Pt₂Si₃ (P6₃/mmc), (0001) surface plane, film thickness 12.1 Å / rSCAN / E_vac − EF 4.44 eV
NbMoAs₄ (C2/m), (100) surface plane, film thickness 16.8 Å / DFT (PBE) / E_vac − EF 4.66 eV